orthorhombic Y<sub>3</sub>Mg<sub>2</sub>Au<sub>3</sub>Zn (space group No. 38)
functional: r2SCAN
remark: metallic, and in good metals electrons carry most of the heat
K/G: 3.08
longitudinal sound velocity: 3.78 km s⁻¹
transverse wave speed c<sub>T</sub>: 1.80 km s⁻¹
v<sub>m</sub>: 2.02 km s⁻¹
Debye temperature θ<sub>D</sub>: 215 K
minimum lattice thermal conductivity: 0.52 W/(m K)